Simulation summary

Within DFT-PBEsol, lateral Mo diffusion within the coincidence-lattice interface of Ir(111) on Ti-terminated TiN(111) (coincidence-site match of 16:13 surface cells, θ = 13.9°, TiN strain 0.8%, 0.8%) (remark: the same calculation in r2SCAN missed its lab check; an idealized interface) is found to have a relative energy of substitutional Mo, referenced to the most stable Mo state there of 0.00 eV.